First-principles data

interstitial O in amorphous In-Ga oxide (In:Ga = 1:1), at a site where it rests at charge 0 as a peroxide ion, with O bonded to Ga at 1.94 Å, In at 2.27 Å, and O bonded to Ga at 1.89 Å, Ga at 2.07 Å by r2SCAN meta-GGA (remark: a learned potential made the glass; not checked against measurements, and a related check on crystals missed; a single hole may be bound too weakly; one site in one model) → (0/-) defect level below the bottom of the conduction band 0.18 eV, (-/2-) defect level below the bottom of the conduction band 0.80 eV, (0/-) defect level above the top of the valence band 1.42 eV, (-/2-) defect level above the top of the valence band 0.80 eV